formula  symmetry  system  theory  remark  ballistic conductance per width (Fermi level shifted by -0.2 eV) [G₀/nm]  ballistic conductance per width (Fermi level shifted by -0.1 eV) [G₀/nm]  ballistic conductance per width (Fermi level shifted by +0.1 eV) [G₀/nm]  ballistic conductance per width (Fermi level shifted by +0.2 eV) [G₀/nm]
IrSi  #62  freestanding 1.94-nm-thick (100)-oriented thin film, slab of 21 atomic planes cleaved to leave Si 1.00 Å above the underlying Ir plane on each face, conduction along [010] at 300 K  r2SCAN meta-GGA  not checked against measurements  15.4  16.3  14.6  14.3
Cu  #225  freestanding 1.14-nm-thick (110)-oriented thin film, 9 atomic planes, ordered array of 5.5 F adatoms per nm² on the upper surface, at 300 K, current flow in the [1-10] direction  RPBE on rescaled r²SCAN geometries  not checked against measurements  11.1  12.7  11.5  11.0